Computed values

HSE06 gives Ta5VSn2 in P-4m2 a density of states within about 0.4 eV of the Fermi level of 0.812 states/eV per atom. GGA-PBEsol gives a slab cut parallel to the (100) plane of YAl3O6 (slab thickness of about 10 Å, indexed in the ordered cell, Al atoms nearest the surface replaced with In) (remark: doubtful: the cells may differ in a second way, such as a distortion that only some of them made, so their differences needn't come from the stated change) a mean distance to the nearest neighbour of 1.884 Å and a height between the outermost atoms of 8.718 Å. HSE06 gives a (0 0 1)-oriented surface of YMoN3 in C2/c (11.5 Å thick) a computed smallest direct gap of 2.443 eV. EV93 gives an As dopant on an O site (site 3 of 3) in Ba2LaRuO6 in P-1 (1 out of 18) (remark: not the ground state) a net spin moment of the cell of 7.997 μB and a largest spin moment on one atom of 1.893 μB.